First-principles data

orthorhombic Co4Y3La (Imm2) was studied in DFT-PBEsol, where its enthalpy of mixing ΔH_mix from the P63/mmc end members LaCo and YCo equals 3.822 meV per atom, its Hill-averaged Poisson ratio equals 0.334, its longitudinal acoustic velocity (polycrystalline average) equals 4.420 km s⁻¹, its transverse sound velocity vt of the polycrystalline aggregate equals 2.206 km s⁻¹ and its θD from elastic constants equals 270.9 K.